Task: estimate the ωB97M-V/SMD//B3LYP-D4 with no outer waters result for the water-solvated [Ba(C2H4NO2)(OH)(H2O)6] complex (distorted dodecahedral, singlet, ligand bound by 1 carboxyl O; ligand, in any protonation state: glycinate).
Answer: intrinsic atomic orbital charge on Ba 1.83 e, intrinsic atomic orbital charge on the glycinate ligand -0.74 e, mean intrinsic atomic orbital charge per water ligand -0.04 e, intrinsic atomic orbital charge on the hydroxide ligand -0.82 e and intrinsic atomic orbital charge on the most positive H 0.423 e